DFT results

DFT (PBEsol) run on MoZrN2 [P4/mmm, #123], on the lattice of HfZrN2 finished: mean distance to the nearest neighbour = 2.260 Å, mean distance from the Mo site to its 6 nearest neighbours = 2.261 Å
DFT (PBEsol) run on Nb2O2F3 [C2/c, #15], +3% biaxial strain in the (001) plane, other dimensions held finished: mean distance to the nearest neighbour = 2.037 Å, shortest distance from F to its first shell of neighbours = 2.087 Å, longest distance from F to its first shell of neighbours = 2.138 Å
DFT (PBEsol) run on Al4PSb3 [Pmm2, #25], +2% biaxial strain in the (001) plane, other dimensions held finished: mean distance to the nearest neighbour = 2.559 Å, shortest distance from Sb to its first shell of neighbours = 2.674 Å, longest distance from Sb to its first shell of neighbours = 2.737 Å
DFT (PBEsol) run on Ni2GeSi [Pmn21, #31], +2% uniaxial strain along [010], other dimensions held finished: mean distance to the nearest neighbour = 2.309 Å, shortest distance from Ge to its first shell of neighbours = 2.353 Å, longest distance from Ge to its first shell of neighbours = 2.779 Å
DFT (PBEsol) run on niobium(IV) sulfide, 2D sheet, on the lattice of NbSe2 finished: mean distance to the nearest neighbour = 2.492 Å, height between the outermost atoms = 3.038 Å, mean distance from the S site to its 3 nearest neighbours = 2.492 Å
DFT (PBE) run on HfSiO4 [Cmmm], -3% biaxial strain in the (001) plane, other dimensions held finished: mean distance to the nearest neighbour = 1.822 Å, shortest distance from Hf to its first shell of neighbours = 2.020 Å, longest distance from Hf to its first shell of neighbours = 2.041 Å
PBE+D3(BJ) run on VSn3S4Se4 [P-3m1, #164], -3% uniaxial strain along [1-100], other dimensions held finished: mean distance to the nearest neighbour = 2.555 Å, shortest distance from S to its first shell of neighbours = 2.541 Å, longest distance from S to its first shell of neighbours = 2.574 Å
r2SCAN meta-GGA run on Cu2InScO4 [P2/m, #10], on the lattice of Cu2InAlO4 finished: mean distance to the nearest neighbour = 1.854 Å, mean distance from the Sc site to its 6 nearest neighbours = 2.054 Å
DFT (PBEsol) run on Re3S4Se2, 2D sheet finished: mean distance to the nearest neighbour = 2.396 Å, height between the outermost atoms = 3.446 Å, lattice constant a = 3.096 Å, lattice constant b = 16.89 Å, mean distance from the Re site to its 6 nearest neighbours = 2.438 Å
r2SCAN meta-GGA run on Hf4ZrN5 [I4/m], +1.6% biaxial strain in the (001) plane, other dimensions held finished: mean distance to the nearest neighbour = 2.264 Å, shortest distance from N to its first shell of neighbours = 2.264 Å, longest distance from N to its first shell of neighbours = 2.353 Å
PBE+D3(BJ) run on NbSSe [R3m], on the lattice of ReSSe finished: mean distance to the nearest neighbour = 2.470 Å, mean distance from the Nb site to its 6 nearest neighbours = 2.494 Å
DFT (PBEsol) run on Fe3Zn [Pm-3m], on the lattice of Fe3Ag finished: mean distance to the nearest neighbour = 2.612 Å, mean distance from the Zn site to its 12 nearest neighbours = 2.612 Å